amorphous Si54Mg29La11K6 oxide | r2SCAN+rVV10 (remark: a learned potential made the glass; this method failed its lab check; its conductivities tend to be low) | Allen-Feldman thermal conductivity (100 K) 0.401 W/(m K) | Allen-Feldman thermal conductivity (150 K) 0.555 W/(m K) | Allen-Feldman thermal conductivity (200 K) 0.661 W/(m K) | Allen-Feldman thermal conductivity (250 K) 0.736 W/(m K) | Allen-Feldman thermal conductivity (400 K) 0.863 W/(m K) | Allen-Feldman thermal conductivity (500 K) 0.907 W/(m K)
amorphous Zn0.32Al0.31In0.28Sn0.09O1.385 | r2SCAN+rVV10 (remark: a learned potential made the glass; this method failed its lab check; its conductivities tend to be low) | Allen-Feldman thermal conductivity (100 K) 0.399 W/(m K) | Allen-Feldman thermal conductivity (150 K) 0.534 W/(m K) | Allen-Feldman thermal conductivity (200 K) 0.629 W/(m K) | Allen-Feldman thermal conductivity (250 K) 0.697 W/(m K) | Allen-Feldman thermal conductivity (400 K) 0.804 W/(m K) | Allen-Feldman thermal conductivity (500 K) 0.837 W/(m K)
amorphous In0.7Ge0.24Zr0.06O1.65 | r2SCAN+rVV10 (remark: a learned potential made the glass; this method failed its lab check; its conductivities tend to be low) | Allen-Feldman thermal conductivity (600 K) 0.827 W/(m K)
amorphous Ge8In5Se87 | r2SCAN+rVV10 (remark: a learned potential made the glass; this method failed its lab check; its conductivities tend to be low) | Allen-Feldman thermal conductivity (100 K) 0.125 W/(m K) | Allen-Feldman thermal conductivity (150 K) 0.131 W/(m K) | Allen-Feldman thermal conductivity (200 K) 0.133 W/(m K) | Allen-Feldman thermal conductivity (250 K) 0.134 W/(m K) | Allen-Feldman thermal conductivity (400 K) 0.136 W/(m K) | Allen-Feldman thermal conductivity (500 K) 0.136 W/(m K)